According to PBEsol, Ag₄TeS₅ (I4/m, tetragonal) (at 2.5 GPa) has a volume of 18 Å³ per atom.
According to PBEsol, TiSSe (I2₁2₁2₁, orthorhombic) has a mean electron effective mass of 1.32 electron masses.
At the MVS level, IrCo2RuSi4 (Pmmm) shows a density of states within about 0.2 eV of the Fermi level of 0.475 states/eV per atom.
At the r2SCAN level, ScCuOSe (R3̄m, rhombohedral) shows a density of 5.670 g/cm³, a mean distance to the nearest neighbour of 2.257 Å, a lattice constant a of 3.716 Å, a lattice constant c of 29.89 Å and a mean distance from the Se site to its 4 nearest neighbours of 2.454 Å.
At the BEEF-vdW level, BaTa₇O₉ (P4/mmm, tetragonal) (remark: doubtful: it includes the strain energy of another functional's geometry) shows a formation energy of -2.3 eV per atom.
At the HSE06 level, Ba₃VN₃ (Cmcm, orthorhombic) shows a theoretical smallest direct gap of 0.947 eV.
At the TASK level, Zr₃Pd₂NiAl₃ (P6̄2m, hexagonal) (+1% uniaxial strain along [11-20]) shows a density of states within about 0.2 eV of the Fermi level of 0.320 states/eV per atom.
According to r2SCAN, Mg2MoInO6 (R3) has a formation energy of -2.4 eV per atom.